Formula	Space group	Theory	Remark	top zone-centre optical mode [1/cm]
BCaLuO₄	Pnma, orthorhombic	r²SCAN	without LO-TO splitting	1354
Ba3(BO3)P	P63/mmc	r²SCAN	without LO-TO splitting	1202
Ag₂F₈RhSr	P2/m, monoclinic	r²SCAN	without LO-TO splitting	524
P₂S₈Sr₃	R3̄c, rhombohedral	r2SCAN+rVV10	without LO-TO splitting	567
BaZn2P2	I4/mmm	r²SCAN	without LO-TO splitting	307
Ge₇P₁₂Sr	R3̄, rhombohedral	r²SCAN	without LO-TO splitting	439
titanous fluoride	C2/c, monoclinic	r2SCAN+U	without LO-TO splitting	615
Br₆In₂Pa	P2₁/c, monoclinic	r2SCAN+rVV10	without LO-TO splitting	191